Simulation summary

We ran PBE0-D3(BJ) on gaseous TaI3 and found that its shortest Ta–I(ligand) distance from the central Ta is 2.602 Å, its longest Ta-I bond length from the central atom to a ligand is 2.623 Å, its IAO partial charge of the central Ta atom is 0.68 e and its partial atomic charge of the central Ta by Bader partitioning is 1.42 e.